Relaxed structures from a DFT study of these cases:
- a 2-atom Sn cluster on Si(100)-(2×1), with one H on each dimer atom
- a single Sn adatom on Si(100)-(2×1), with one H on each dimer atom
- a 3-atom Sn cluster on Si(100)-(2×1), with one H on each dimer atom
- a 4-atom Sn cluster on Si(100)-(2×1), with one H on each dimer atom
- a 5-atom Sn cluster on Si(100)-(2×1), with one H on each dimer atom
- a 6-atom Sn cluster on Si(100)-(2×1), with one H on each dimer atom

They can include metastable forms and reference structures, such as a clean host or a free molecule. Learned potentials proposed many of the starting structures, and made any amorphous part.

A slab (H24Si56Sn4), relaxed in PBEsol with the first 32 atoms held:
84
Lattice="10.8715 0 0 0 10.8715 0 0 0 28.8" pbc="T T F"
H 0.804 0.807 2.006
H 6.238 0.805 2
H 1.911 1.913 2.006
H 7.349 1.916 2
H 3.522 3.525 2.006
H 8.956 3.523 2
H 4.629 4.631 2.006
H 10.066 4.633 2
H 0.802 6.241 2
H 6.24 6.243 2.006
H 7.347 7.349 2.006
H 1.913 7.351 2
H 3.52 8.959 2
H 8.958 8.961 2.006
H 4.631 10.069 2
H 10.064 10.067 2.006
Si -0.001 0.001 2.928
Si 5.434 0.001 2.928
Si 2.716 2.719 2.928
Si 8.152 2.719 2.928
Si -0.001 5.437 2.928
Si 5.434 5.437 2.928
Si 2.716 8.155 2.928
Si 8.152 8.155 2.928
Si 4.076 1.36 4.287
Si 9.511 1.36 4.287
Si 1.358 4.078 4.287
Si 6.793 4.078 4.287
Si 4.076 6.796 4.287
Si 9.511 6.796 4.287
Si 1.358 9.514 4.287
Si 6.793 9.514 4.287
Si 8.13 0.023 5.642
Si 5.457 2.696 5.642
Si 10.847 2.747 5.637
Si 8.18 5.414 5.637
Si 2.693 5.459 5.643
Si 0.021 8.131 5.643
Si 5.411 8.176 5.638
Si 2.738 10.849 5.638
Si 1.359 1.367 6.906
Si 4.077 4.08 6.919
Si 6.8 6.798 6.906
Si 9.513 9.515 6.918
Si 6.793 1.36 7.076
Si 9.523 4.09 7.077
Si 1.353 6.792 7.081
Si 4.06 9.498 7.071
Si 0.008 0.007 8.222
Si 2.713 2.721 8.232
Si 5.441 5.446 8.223
Si 8.154 8.151 8.232
Si 5.42 10.859 8.449
Si 8.163 2.729 8.456
Si 0.004 5.443 8.497
Si 2.705 8.143 8.486
Si 9.59 1.301 9.694
Si 3.994 1.408 9.695
Si 1.426 3.995 9.74
Si 6.734 4.156 9.695
Si 4.146 6.717 9.724
Si 9.428 6.864 9.74
Si 6.842 9.432 9.695
Si 1.279 9.585 9.723
Si 2.21 0.497 10.936
Si 0.511 2.191 10.938
Si 4.978 3.166 10.897
Si 3.291 4.865 10.881
Si 7.624 5.949 10.939
Si 5.93 7.649 10.936
Si 10.298 8.729 10.88
Si 8.6 10.416 10.897
Sn 1.619 7.059 12.234
H 2.595 0.115 12.34
H 0.129 2.582 12.349
H 5.341 2.812 12.313
H 8.016 5.567 12.349
H 5.548 8.033 12.34
H 8.246 10.779 12.313
H 3.011 5.147 12.367
H 10.58 8.449 12.366
Sn 10.625 5.192 13.401
Sn 1.474 6.919 15.112
Sn 10.527 5.098 16.187

A slab (H24Si56Sn4), relaxed in rev-vdW-DF2 with the first 32 atoms held:
84
Lattice="10.8715 0 0 0 10.8715 0 0 0 28.8" pbc="T T F"
H 0.804 0.807 2.006
H 6.238 0.805 2
H 1.911 1.913 2.006
H 7.349 1.916 2
H 3.522 3.525 2.006
H 8.956 3.523 2
H 4.629 4.631 2.006
H 10.066 4.633 2
H 0.802 6.241 2
H 6.24 6.243 2.006
H 7.347 7.349 2.006
H 1.913 7.351 2
H 3.52 8.959 2
H 8.958 8.961 2.006
H 4.631 10.069 2
H 10.064 10.067 2.006
Si -0.001 0.001 2.928
Si 5.434 0.001 2.928
Si 2.716 2.719 2.928
Si 8.152 2.719 2.928
Si -0.001 5.437 2.928
Si 5.434 5.437 2.928
Si 2.716 8.155 2.928
Si 8.152 8.155 2.928
Si 4.076 1.36 4.287
Si 9.511 1.36 4.287
Si 1.358 4.078 4.287
Si 6.793 4.078 4.287
Si 4.076 6.796 4.287
Si 9.511 6.796 4.287
Si 1.358 9.514 4.287
Si 6.793 9.514 4.287
Si 8.131 0.021 5.654
Si 5.455 2.698 5.654
Si 10.85 2.746 5.651
Si 8.18 5.417 5.651
Si 2.693 5.458 5.657
Si 0.02 8.131 5.657
Si 5.412 8.174 5.652
Si 2.736 10.85 5.652
Si 1.359 1.367 6.935
Si 4.075 4.078 6.944
Si 6.8 6.797 6.936
Si 9.512 9.513 6.944
Si 6.794 1.361 7.095
Si 9.527 4.094 7.1
Si 1.353 6.791 7.106
Si 4.058 9.496 7.093
Si 0.004 0.006 8.258
Si 2.712 2.721 8.273
Si 5.439 5.442 8.258
Si 8.155 8.15 8.273
Si 8.166 2.733 8.485
Si 0.007 5.445 8.542
Si 2.702 8.14 8.523
Si 5.42 10.858 8.477
Si 9.589 1.307 9.739
Si 3.999 1.403 9.74
Si 6.74 4.155 9.739
Si 6.836 9.437 9.74
Si 1.434 3.996 9.801
Si 4.146 6.711 9.772
Si 9.43 6.872 9.8
Si 1.273 9.585 9.772
Si 2.219 0.489 10.995
Si 0.508 2.19 11.004
Si 4.997 3.15 10.955
Si 3.304 4.856 10.957
Si 7.623 5.946 11.004
Si 5.922 7.657 10.995
Si 10.29 8.742 10.956
Si 8.583 10.435 10.955
H 2.609 0.102 12.396
H 0.117 2.548 12.412
H 5.372 2.784 12.364
H 3.045 5.14 12.434
H 7.981 5.556 12.412
H 5.536 8.047 12.396
H 10.573 8.483 12.434
H 8.217 10.809 12.364
Sn 1.71 7.15 12.557
Sn 10.717 5.285 13.762
Sn 1.594 7.045 15.469
Sn 10.623 5.202 16.571

A slab (H24Si56Sn5), relaxed in r2SCAN+rVV10 with the first 32 atoms held:
85
Lattice="10.8715 0 0 0 10.8715 0 0 0 28.8" pbc="T T F"
H 0.804 0.807 2.006
H 6.238 0.805 2
H 1.911 1.913 2.006
H 7.349 1.916 2
H 3.522 3.525 2.006
H 8.956 3.523 2
H 4.629 4.631 2.006
H 10.066 4.633 2
H 0.802 6.241 2
H 6.24 6.243 2.006
H 7.347 7.349 2.006
H 1.913 7.351 2
H 3.52 8.959 2
H 8.958 8.961 2.006
H 4.631 10.069 2
H 10.064 10.067 2.006
Si -0.001 0.001 2.928
Si 5.434 0.001 2.928
Si 2.716 2.719 2.928
Si 8.152 2.719 2.928
Si -0.001 5.437 2.928
Si 5.434 5.437 2.928
Si 2.716 8.155 2.928
Si 8.152 8.155 2.928
Si 4.076 1.36 4.287
Si 9.511 1.36 4.287
Si 1.358 4.078 4.287
Si 6.793 4.078 4.287
Si 4.076 6.796 4.287
Si 9.511 6.796 4.287
Si 1.358 9.514 4.287
Si 6.793 9.514 4.287
Si 8.131 0.021 5.647
Si 5.459 2.695 5.645
Si 10.847 2.743 5.645
Si 8.175 5.413 5.645
Si 2.691 5.462 5.644
Si 0.02 8.134 5.647
Si 5.413 8.177 5.646
Si 2.739 10.85 5.646
Si 1.357 1.361 6.917
Si 4.075 4.079 6.91
Si 6.795 6.794 6.917
Si 9.511 9.514 6.926
Si 6.796 1.357 7.084
Si 9.512 4.078 7.086
Si 1.356 6.799 7.086
Si 4.075 9.513 7.083
Si 10.87 0.007 8.24
Si 2.72 2.72 8.228
Si 5.429 5.437 8.229
Si 8.154 8.147 8.24
Si 5.435 -0.001 8.485
Si 8.154 2.716 8.488
Si 10.869 5.44 8.489
Si 2.717 8.157 8.49
Si 9.587 1.288 9.739
Si 4.003 1.437 9.721
Si 1.437 4.004 9.715
Si 6.713 4.15 9.713
Si 4.151 6.721 9.727
Si 9.438 6.869 9.742
Si 6.864 9.431 9.723
Si 1.282 9.593 9.728
Si 2.213 0.513 10.948
Si 4.929 3.225 10.944
Si 3.222 4.929 10.945
Si 7.638 5.932 10.944
Si 8.656 10.355 10.941
Si 0.51 2.224 10.952
Si 5.941 7.644 10.954
Si 10.37 8.666 10.958
H 2.622 0.127 12.335
H 0.138 2.651 12.335
H 5.314 2.845 12.337
H 2.838 5.306 12.339
H 8.002 5.519 12.335
H 5.555 8.024 12.348
H 10.779 8.289 12.346
H 8.239 10.745 12.329
Sn 0.793 0.681 14.774
Sn 8.906 0.467 14.889
Sn 9.058 6.468 14.983
Sn 7.653 8.813 15.011
Sn 10.55 8.96 15.253

A slab (H24Si56Sn5), relaxed in r2SCAN+rVV10 with the first 32 atoms held:
85
Lattice="10.8715 0 0 0 10.8715 0 0 0 28.8" pbc="T T F"
H 0.804 0.807 2.006
H 6.238 0.805 2
H 1.911 1.913 2.006
H 7.349 1.916 2
H 3.522 3.525 2.006
H 8.956 3.523 2
H 4.629 4.631 2.006
H 10.066 4.633 2
H 0.802 6.241 2
H 6.24 6.243 2.006
H 7.347 7.349 2.006
H 1.913 7.351 2
H 3.52 8.959 2
H 8.958 8.961 2.006
H 4.631 10.069 2
H 10.064 10.067 2.006
Si -0.001 0.001 2.928
Si 5.434 0.001 2.928
Si 2.716 2.719 2.928
Si 8.152 2.719 2.928
Si -0.001 5.437 2.928
Si 5.434 5.437 2.928
Si 2.716 8.155 2.928
Si 8.152 8.155 2.928
Si 4.076 1.36 4.287
Si 9.511 1.36 4.287
Si 1.358 4.078 4.287
Si 6.793 4.078 4.287
Si 4.076 6.796 4.287
Si 9.511 6.796 4.287
Si 1.358 9.514 4.287
Si 6.793 9.514 4.287
Si 8.132 0.022 5.645
Si 5.456 2.697 5.648
Si 10.85 2.741 5.643
Si 8.176 5.416 5.647
Si 2.693 5.462 5.646
Si 0.022 8.131 5.649
Si 5.409 8.176 5.645
Si 2.739 10.848 5.648
Si 1.36 1.364 6.919
Si 4.074 4.084 6.919
Si 6.788 6.794 6.919
Si 9.513 9.515 6.921
Si 6.796 1.357 7.081
Si 9.521 4.081 7.08
Si 1.36 6.797 7.09
Si 4.068 9.503 7.087
Si 0.002 0.002 8.239
Si 2.713 2.729 8.237
Si 5.43 5.44 8.243
Si 8.143 8.16 8.234
Si 8.162 2.722 8.473
Si 0.011 5.432 8.495
Si 2.717 8.142 8.511
Si 5.432 10.862 8.476
Si 9.593 1.299 9.718
Si 4.006 1.429 9.698
Si 6.732 4.149 9.708
Si 9.425 6.857 9.712
Si 6.856 9.436 9.733
Si 1.296 9.596 9.746
Si 1.439 4.004 9.754
Si 4.151 6.711 9.76
Si 2.226 0.526 10.948
Si 4.963 3.19 10.924
Si 10.325 8.685 10.898
Si 8.631 10.405 10.941
Si 0.505 2.21 10.962
Si 3.264 4.886 10.964
Si 7.647 5.931 10.953
Si 5.947 7.643 10.971
H 2.646 0.17 12.333
H 5.345 2.8 12.314
H 8.035 5.521 12.335
H 10.465 8.004 12.336
H 8.273 10.783 12.337
H 0.123 2.569 12.359
H 2.947 5.191 12.388
H 5.576 8.021 12.368
Sn 1.642 7.892 13.034
Sn 10.847 5.553 14.15
Sn 9.362 8.209 14.189
Sn 0.676 10.224 14.786
Sn 0.853 7.612 15.858

A slab (H24Si56Sn5), relaxed in r2SCAN+rVV10 with the first 32 atoms held:
85
Lattice="10.8715 0 0 0 10.8715 0 0 0 28.8" pbc="T T F"
H 0.804 0.807 2.006
H 6.238 0.805 2
H 1.911 1.913 2.006
H 7.349 1.916 2
H 3.522 3.525 2.006
H 8.956 3.523 2
H 4.629 4.631 2.006
H 10.066 4.633 2
H 0.802 6.241 2
H 6.24 6.243 2.006
H 7.347 7.349 2.006
H 1.913 7.351 2
H 3.52 8.959 2
H 8.958 8.961 2.006
H 4.631 10.069 2
H 10.064 10.067 2.006
Si -0.001 0.001 2.928
Si 5.434 0.001 2.928
Si 2.716 2.719 2.928
Si 8.152 2.719 2.928
Si -0.001 5.437 2.928
Si 5.434 5.437 2.928
Si 2.716 8.155 2.928
Si 8.152 8.155 2.928
Si 4.076 1.36 4.287
Si 9.511 1.36 4.287
Si 1.358 4.078 4.287
Si 6.793 4.078 4.287
Si 4.076 6.796 4.287
Si 9.511 6.796 4.287
Si 1.358 9.514 4.287
Si 6.793 9.514 4.287
Si 8.132 0.022 5.645
Si 5.457 2.697 5.648
Si 10.85 2.74 5.644
Si 8.176 5.416 5.647
Si 2.693 5.463 5.645
Si 0.022 8.132 5.649
Si 5.409 8.176 5.645
Si 2.739 10.848 5.648
Si 1.359 1.361 6.92
Si 4.074 4.084 6.916
Si 6.788 6.794 6.919
Si 9.514 9.515 6.922
Si 6.796 1.356 7.081
Si 9.519 4.08 7.081
Si 1.36 6.798 7.09
Si 4.069 9.504 7.088
Si 2.713 2.729 8.232
Si 5.429 5.44 8.241
Si 8.143 8.161 8.233
Si 0.003 10.87 8.243
Si 8.162 2.72 8.474
Si 0.01 5.434 8.493
Si 2.717 8.143 8.512
Si 5.434 10.862 8.478
Si 9.593 1.296 9.721
Si 4.006 1.432 9.695
Si 1.439 4.004 9.746
Si 6.73 4.148 9.706
Si 9.425 6.862 9.709
Si 6.859 9.435 9.735
Si 4.152 6.712 9.758
Si 1.295 9.593 9.754
Si 2.228 0.53 10.947
Si 4.959 3.194 10.924
Si 7.649 5.928 10.948
Si 10.329 8.679 10.919
Si 8.633 10.402 10.949
Si 0.505 2.214 10.96
Si 3.259 4.89 10.961
Si 5.949 7.64 10.971
H 2.655 0.181 12.332
H 5.34 2.804 12.314
H 8.038 5.512 12.327
H 10.534 7.872 12.298
H 8.261 10.794 12.336
H 0.124 2.582 12.355
H 2.931 5.202 12.38
H 5.577 8.018 12.368
Sn 1.665 7.979 13.1
Sn 9.315 8.144 14.082
Sn 0.1 5.601 14.264
Sn 0.469 10.335 14.66
Sn 0.747 7.809 15.896

A slab (H24Si56Sn5, net moment 2 μB), relaxed in r2SCAN+rVV10 with the first 32 atoms held:
85
Lattice="10.8715 0 0 0 10.8715 0 0 0 28.8" pbc="T T F"
H 0.804 0.807 2.006
H 6.238 0.805 2
H 1.911 1.913 2.006
H 7.349 1.916 2
H 3.522 3.525 2.006
H 8.956 3.523 2
H 4.629 4.631 2.006
H 10.066 4.633 2
H 0.802 6.241 2
H 6.24 6.243 2.006
H 7.347 7.349 2.006
H 1.913 7.351 2
H 3.52 8.959 2
H 8.958 8.961 2.006
H 4.631 10.069 2
H 10.064 10.067 2.006
Si -0.001 0.001 2.928
Si 5.434 0.001 2.928
Si 2.716 2.719 2.928
Si 8.152 2.719 2.928
Si -0.001 5.437 2.928
Si 5.434 5.437 2.928
Si 2.716 8.155 2.928
Si 8.152 8.155 2.928
Si 4.076 1.36 4.287
Si 9.511 1.36 4.287
Si 1.358 4.078 4.287
Si 6.793 4.078 4.287
Si 4.076 6.796 4.287
Si 9.511 6.796 4.287
Si 1.358 9.514 4.287
Si 6.793 9.514 4.287
Si 8.13 0.024 5.643
Si 5.458 2.695 5.643
Si 10.848 2.741 5.644
Si 8.175 5.414 5.645
Si 2.694 5.462 5.642
Si 0.022 8.132 5.643
Si 5.411 8.178 5.644
Si 2.74 10.849 5.644
Si 1.358 1.358 6.92
Si 4.076 4.08 6.914
Si 6.792 6.797 6.92
Si 9.511 9.514 6.918
Si 6.795 1.359 7.082
Si 9.511 4.076 7.084
Si 1.359 6.797 7.083
Si 4.076 9.513 7.085
Si 2.718 2.723 8.228
Si 5.434 5.436 8.234
Si 8.151 8.157 8.235
Si -0.001 10.869 8.237
Si 5.437 0.001 8.484
Si 8.152 2.715 8.484
Si 0 5.437 8.48
Si 2.717 8.154 8.486
Si 9.587 1.282 9.727
Si 4.005 1.442 9.715
Si 1.434 4.003 9.721
Si 6.718 4.15 9.723
Si 4.146 6.716 9.728
Si 9.437 6.87 9.719
Si 6.871 9.442 9.733
Si 1.283 9.585 9.732
Si 2.21 0.522 10.919
Si 0.503 2.216 10.941
Si 4.926 3.229 10.942
Si 3.22 4.925 10.946
Si 7.655 5.934 10.939
Si 5.953 7.633 10.926
Si 10.362 8.653 10.948
Si 8.667 10.363 10.951
H 2.599 0.164 12.316
H 0.137 2.586 12.341
H 5.3 2.853 12.341
H 2.841 5.294 12.343
H 8.025 5.565 12.338
H 5.584 8.001 12.335
H 10.722 8.265 12.345
H 8.302 10.739 12.353
Sn 5.985 0.509 14.372
Sn 2.611 7.964 14.388
Sn 5.338 8.642 14.943
Sn 3.28 10.805 15.033
Sn 0.65 9.806 15.32

A slab (H24Si56Sn5, net moment 2 μB), relaxed in r2SCAN+rVV10 with the first 32 atoms held:
85
Lattice="10.8715 0 0 0 10.8715 0 0 0 28.8" pbc="T T F"
H 0.804 0.807 2.006
H 6.238 0.805 2
H 1.911 1.913 2.006
H 7.349 1.916 2
H 3.522 3.525 2.006
H 8.956 3.523 2
H 4.629 4.631 2.006
H 10.066 4.633 2
H 0.802 6.241 2
H 6.24 6.243 2.006
H 7.347 7.349 2.006
H 1.913 7.351 2
H 3.52 8.959 2
H 8.958 8.961 2.006
H 4.631 10.069 2
H 10.064 10.067 2.006
Si -0.001 0.001 2.928
Si 5.434 0.001 2.928
Si 2.716 2.719 2.928
Si 8.152 2.719 2.928
Si -0.001 5.437 2.928
Si 5.434 5.437 2.928
Si 2.716 8.155 2.928
Si 8.152 8.155 2.928
Si 4.076 1.36 4.287
Si 9.511 1.36 4.287
Si 1.358 4.078 4.287
Si 6.793 4.078 4.287
Si 4.076 6.796 4.287
Si 9.511 6.796 4.287
Si 1.358 9.514 4.287
Si 6.793 9.514 4.287
Si 8.129 0.022 5.644
Si 5.457 2.695 5.644
Si 10.847 2.745 5.642
Si 8.176 5.415 5.643
Si 2.692 5.46 5.643
Si 0.021 8.13 5.644
Si 5.413 8.178 5.643
Si 2.741 10.85 5.643
Si 1.36 1.366 6.914
Si 4.071 4.076 6.917
Si 6.795 6.797 6.919
Si 9.509 9.51 6.919
Si 6.793 1.357 7.084
Si 9.514 4.081 7.084
Si 1.356 6.793 7.086
Si 4.077 9.513 7.083
Si 0 0.006 8.221
Si 2.714 2.721 8.24
Si 5.431 5.437 8.226
Si 8.152 8.152 8.243
Si 8.154 2.72 8.477
Si 0 5.435 8.493
Si 2.718 8.153 8.481
Si 5.434 10.87 8.487
Si 9.59 1.286 9.713
Si 3.999 1.435 9.728
Si 1.433 4.001 9.742
Si 6.713 4.151 9.711
Si 4.152 6.716 9.722
Si 9.437 6.868 9.74
Si 6.867 9.437 9.735
Si 1.284 9.596 9.708
Si 2.21 0.501 10.943
Si 0.504 2.202 10.946
Si 4.934 3.222 10.942
Si 3.234 4.927 10.948
Si 7.634 5.935 10.937
Si 5.936 7.644 10.95
Si 10.364 8.68 10.927
Si 8.66 10.377 10.939
H 2.583 0.113 12.336
H 0.115 2.562 12.343
H 5.322 2.849 12.335
H 2.878 5.313 12.348
H 7.991 5.522 12.332
H 5.547 8.01 12.347
H 10.774 8.33 12.319
H 8.298 10.767 12.336
Sn 0.061 5.253 14.274
Sn 7.647 8.704 14.845
Sn 2.145 6.989 15.133
Sn 8.297 5.928 15.179
Sn 10.39 8.051 15.155

A slab (H24Si56Sn5), relaxed in r2SCAN+rVV10 with the first 32 atoms held:
85
Lattice="10.8715 0 0 0 10.8715 0 0 0 28.8" pbc="T T F"
H 0.804 0.807 2.006
H 6.238 0.805 2
H 1.911 1.913 2.006
H 7.349 1.916 2
H 3.522 3.525 2.006
H 8.956 3.523 2
H 4.629 4.631 2.006
H 10.066 4.633 2
H 0.802 6.241 2
H 6.24 6.243 2.006
H 7.347 7.349 2.006
H 1.913 7.351 2
H 3.52 8.959 2
H 8.958 8.961 2.006
H 4.631 10.069 2
H 10.064 10.067 2.006
Si -0.001 0.001 2.928
Si 5.434 0.001 2.928
Si 2.716 2.719 2.928
Si 8.152 2.719 2.928
Si -0.001 5.437 2.928
Si 5.434 5.437 2.928
Si 2.716 8.155 2.928
Si 8.152 8.155 2.928
Si 4.076 1.36 4.287
Si 9.511 1.36 4.287
Si 1.358 4.078 4.287
Si 6.793 4.078 4.287
Si 4.076 6.796 4.287
Si 9.511 6.796 4.287
Si 1.358 9.514 4.287
Si 6.793 9.514 4.287
Si 8.129 0.026 5.647
Si 5.459 2.696 5.647
Si 10.843 2.74 5.641
Si 8.173 5.409 5.64
Si 2.696 5.459 5.644
Si 0.021 8.134 5.643
Si 5.414 8.18 5.642
Si 2.742 10.852 5.641
Si 1.355 1.36 6.914
Si 4.078 4.079 6.924
Si 6.792 6.79 6.913
Si 9.512 9.516 6.924
Si 6.795 1.363 7.094
Si 9.493 4.061 7.082
Si 1.358 6.797 7.08
Si 4.092 9.531 7.08
Si 0.001 0.007 8.24
Si 2.712 2.717 8.229
Si 5.439 5.438 8.242
Si 8.15 8.147 8.227
Si 5.445 0.014 8.507
Si 8.141 2.711 8.517
Si 10.854 5.422 8.455
Si 2.731 8.171 8.457
Si 3.993 1.45 9.743
Si 1.407 4 9.699
Si 4.154 6.751 9.706
Si 9.431 6.845 9.701
Si 6.881 9.428 9.735
Si 1.311 9.595 9.707
Si 9.595 1.279 9.757
Si 6.707 4.16 9.763
Si 4.84 3.306 10.921
Si 3.152 5.001 10.901
Si 10.428 8.595 10.901
Si 8.734 10.284 10.907
Si 2.214 0.507 10.958
Si 0.517 2.216 10.958
Si 7.646 5.955 10.96
Si 5.939 7.653 10.957
H 2.783 5.363 12.303
H 5.554 8.037 12.348
H 10.783 8.236 12.307
H 2.594 0.122 12.35
H 0.162 2.615 12.353
H 5.073 3.046 12.391
H 8.043 5.597 12.356
H 8.497 10.512 12.391
Sn 6.65 1.177 12.545
Sn 8.319 2.808 14.126
Sn 6.085 0.39 15.193
Sn 8.913 0.343 15.369
Sn 6.094 3.15 15.826

A slab (H24Si56Sn5), relaxed in r2SCAN+rVV10 with the first 32 atoms held:
85
Lattice="10.8715 0 0 0 10.8715 0 0 0 28.8" pbc="T T F"
H 0.804 0.807 2.006
H 6.238 0.805 2
H 1.911 1.913 2.006
H 7.349 1.916 2
H 3.522 3.525 2.006
H 8.956 3.523 2
H 4.629 4.631 2.006
H 10.066 4.633 2
H 0.802 6.241 2
H 6.24 6.243 2.006
H 7.347 7.349 2.006
H 1.913 7.351 2
H 3.52 8.959 2
H 8.958 8.961 2.006
H 4.631 10.069 2
H 10.064 10.067 2.006
Si -0.001 0.001 2.928
Si 5.434 0.001 2.928
Si 2.716 2.719 2.928
Si 8.152 2.719 2.928
Si -0.001 5.437 2.928
Si 5.434 5.437 2.928
Si 2.716 8.155 2.928
Si 8.152 8.155 2.928
Si 4.076 1.36 4.287
Si 9.511 1.36 4.287
Si 1.358 4.078 4.287
Si 6.793 4.078 4.287
Si 4.076 6.796 4.287
Si 9.511 6.796 4.287
Si 1.358 9.514 4.287
Si 6.793 9.514 4.287
Si 8.127 0.024 5.648
Si 5.457 2.694 5.648
Si 10.846 2.739 5.642
Si 8.172 5.413 5.642
Si 2.695 5.457 5.644
Si 0.019 8.133 5.643
Si 5.414 8.182 5.642
Si 2.744 10.852 5.641
Si 1.363 1.362 6.914
Si 4.075 4.075 6.923
Si 6.794 6.8 6.915
Si 9.508 9.513 6.923
Si 6.79 1.357 7.093
Si 9.495 4.062 7.078
Si 1.357 6.796 7.078
Si 4.093 9.532 7.081
Si 0.005 0.003 8.227
Si 2.718 2.713 8.244
Si 5.436 5.441 8.228
Si 8.146 8.155 8.242
Si 5.442 0.011 8.518
Si 8.14 2.708 8.504
Si 10.855 5.423 8.456
Si 2.731 8.17 8.454
Si 9.594 1.272 9.735
Si 1.404 4 9.705
Si 6.705 4.161 9.738
Si 4.153 6.745 9.697
Si 9.433 6.844 9.705
Si 1.308 9.593 9.699
Si 3.995 1.444 9.765
Si 6.875 9.433 9.761
Si 4.854 3.311 10.921
Si 3.157 4.997 10.901
Si 10.43 8.598 10.901
Si 8.742 10.292 10.914
Si 2.195 0.507 10.958
Si 0.499 2.216 10.954
Si 7.648 5.94 10.954
Si 5.938 7.634 10.956
H 0.111 2.6 12.343
H 2.798 5.364 12.303
H 8.031 5.56 12.346
H 10.792 8.241 12.305
H 2.542 0.109 12.355
H 5.113 3.083 12.39
H 5.54 7.982 12.353
H 8.509 10.545 12.386
Sn 7.035 1.58 12.639
Sn 5.282 10.708 13.987
Sn 7.604 2.03 15.363
Sn 7.562 10.077 15.514
Sn 4.793 2.032 15.681

A slab (H24Si56Sn5), relaxed in r2SCAN+rVV10 with the first 32 atoms held:
85
Lattice="10.8715 0 0 0 10.8715 0 0 0 28.8" pbc="T T F"
H 0.804 0.807 2.006
H 6.238 0.805 2
H 1.911 1.913 2.006
H 7.349 1.916 2
H 3.522 3.525 2.006
H 8.956 3.523 2
H 4.629 4.631 2.006
H 10.066 4.633 2
H 0.802 6.241 2
H 6.24 6.243 2.006
H 7.347 7.349 2.006
H 1.913 7.351 2
H 3.52 8.959 2
H 8.958 8.961 2.006
H 4.631 10.069 2
H 10.064 10.067 2.006
Si -0.001 0.001 2.928
Si 5.434 0.001 2.928
Si 2.716 2.719 2.928
Si 8.152 2.719 2.928
Si -0.001 5.437 2.928
Si 5.434 5.437 2.928
Si 2.716 8.155 2.928
Si 8.152 8.155 2.928
Si 4.076 1.36 4.287
Si 9.511 1.36 4.287
Si 1.358 4.078 4.287
Si 6.793 4.078 4.287
Si 4.076 6.796 4.287
Si 9.511 6.796 4.287
Si 1.358 9.514 4.287
Si 6.793 9.514 4.287
Si 8.131 0.027 5.642
Si 5.457 2.703 5.644
Si 10.844 2.744 5.642
Si 8.175 5.411 5.645
Si 2.694 5.457 5.648
Si 0.023 8.128 5.642
Si 5.415 8.173 5.642
Si 2.739 10.851 5.642
Si 1.356 1.365 6.915
Si 4.082 4.082 6.932
Si 6.793 6.789 6.923
Si 9.515 9.515 6.912
Si 6.807 1.381 7.079
Si 9.506 4.072 7.089
Si 1.344 6.78 7.088
Si 4.08 9.513 7.074
Si 10.866 0.008 8.227
Si 2.709 2.725 8.236
Si 8.156 8.153 8.224
Si 5.446 5.435 8.261
Si 5.447 0.019 8.452
Si 8.156 2.73 8.514
Si 10.847 5.423 8.505
Si 2.719 8.14 8.459
Si 4.012 1.433 9.699
Si 1.424 3.995 9.747
Si 4.144 6.725 9.726
Si 9.397 6.856 9.742
Si 6.873 9.461 9.684
Si 1.287 9.569 9.68
Si 9.59 1.279 9.763
Si 6.729 4.174 9.794
Si 2.261 0.443 10.906
Si 0.579 2.141 10.939
Si 4.894 3.228 10.943
Si 5.923 7.709 10.909
Si 10.383 8.642 10.911
Si 8.676 10.323 10.928
Si 3.206 4.942 10.953
Si 7.615 5.991 11.077
H 2.636 0.065 12.303
H 5.522 8.155 12.278
H 10.781 8.319 12.314
H 8.305 10.634 12.345
H 0.275 2.425 12.378
H 5.216 2.828 12.35
H 2.834 5.312 12.354
Sn 8.337 2.836 12.458
Sn 9.777 5.301 12.88
Sn 6.645 5.499 13.701
H 7.487 7.013 14.608
Sn 8.407 3.659 15.174
Sn 9.165 6.466 15.471

A slab (H24Si56Sn5, net moment 2 μB), relaxed in PBEsol with the first 32 atoms held:
85
Lattice="10.8715 0 0 0 10.8715 0 0 0 28.8" pbc="T T F"
H 0.804 0.807 2.006
H 6.238 0.805 2
H 1.911 1.913 2.006
H 7.349 1.916 2
H 3.522 3.525 2.006
H 8.956 3.523 2
H 4.629 4.631 2.006
H 10.066 4.633 2
H 0.802 6.241 2
H 6.24 6.243 2.006
H 7.347 7.349 2.006
H 1.913 7.351 2
H 3.52 8.959 2
H 8.958 8.961 2.006
H 4.631 10.069 2
H 10.064 10.067 2.006
Si -0.001 0.001 2.928
Si 5.434 0.001 2.928
Si 2.716 2.719 2.928
Si 8.152 2.719 2.928
Si -0.001 5.437 2.928
Si 5.434 5.437 2.928
Si 2.716 8.155 2.928
Si 8.152 8.155 2.928
Si 4.076 1.36 4.287
Si 9.511 1.36 4.287
Si 1.358 4.078 4.287
Si 6.793 4.078 4.287
Si 4.076 6.796 4.287
Si 9.511 6.796 4.287
Si 1.358 9.514 4.287
Si 6.793 9.514 4.287
Si 8.128 0.025 5.639
Si 5.459 2.695 5.639
Si 10.846 2.743 5.641
Si 8.176 5.413 5.641
Si 2.692 5.463 5.638
Si 0.023 8.131 5.64
Si 5.41 8.178 5.641
Si 2.741 10.848 5.641
Si 1.357 1.359 6.912
Si 4.075 4.08 6.906
Si 6.793 6.795 6.913
Si 9.511 9.514 6.91
Si 6.793 1.358 7.075
Si 9.511 4.078 7.079
Si 1.359 6.797 7.077
Si 4.074 9.512 7.079
Si 2.717 2.723 8.22
Si 5.434 5.434 8.226
Si 8.153 8.155 8.226
Si 10.87 10.87 8.227
Si 5.434 0.001 8.472
Si 8.151 2.716 8.471
Si 0.001 5.439 8.472
Si 2.715 8.155 8.477
Si 9.584 1.284 9.71
Si 4.002 1.439 9.703
Si 1.435 4.005 9.708
Si 6.717 4.147 9.709
Si 4.144 6.714 9.713
Si 9.44 6.873 9.71
Si 6.87 9.443 9.712
Si 1.279 9.585 9.718
Si 2.2 0.526 10.902
Si 0.503 2.215 10.916
Si 4.924 3.225 10.924
Si 3.226 4.921 10.93
Si 7.653 5.935 10.915
Si 5.959 7.628 10.897
Si 10.357 8.663 10.936
Si 8.663 10.364 10.927
H 2.58 0.171 12.325
H 0.136 2.585 12.328
H 5.3 2.825 12.334
H 2.85 5.309 12.339
H 8.016 5.573 12.33
H 5.601 8.001 12.33
H 8.274 10.742 12.338
H 10.731 8.292 12.35
Sn 5.936 0.502 14.235
Sn 2.632 7.862 14.296
Sn 5.353 8.621 14.753
Sn 3.255 10.735 14.913
Sn 0.749 9.585 15.529
